DFT results

v2-sregTM gives B1 N3 Zr4 (Pm-3m, cubic) a theoretical bandgap energy of 0.0 eV. HISS predicts that AlNbO4 (aluminium niobate) (Pnc2, orthorhombic) (remark: doubtful) has an electron effective mass of 2.99 m_e.